Computed values

LDA + Landauer transport gives Ru substituting for Al at the Σ5 (210)[001] symmetric tilt grain boundary in CsCl-type RuAl (2.51 solute atoms per nm²) (remark: the same calculation in r2SCAN missed its lab check on pure metals' clean boundaries; the functionals differ on the solute's moment; may not be converged; its magnetic state is unsure) a spin-up resistance-area product of 3.65 fΩ m² and a spin-down resistance-area product of 3.65 fΩ m².
r2SCAN + Landauer transport predicts that Mn at the Σ3 (112)[1-10] symmetric tilt grain boundary in fcc Ir (substituting for Ir, 1.38 solute atoms per nm²) (remark: this method missed its lab check on pure metals' clean boundaries; what a magnetic solute adds depends strongly on the functional; may not be converged) has a spin-up resistance-area product of 1.26 fΩ m² and a spin-down resistance-area product of 1.33 fΩ m².
PBEsol + Landauer transport gives Co at the Σ3 (112)[1-10] symmetric tilt grain boundary in fcc Rh (substituting for Rh, 2.83 solute atoms per nm²) (remark: the same calculation in r2SCAN missed its lab check on pure metals' clean boundaries; the functionals differ widely on the added resistance; what a magnetic solute adds depends strongly on the functional; may not be converged) a spin-up resistance-area product of 0.835 fΩ m² and a spin-down resistance-area product of 0.866 fΩ m².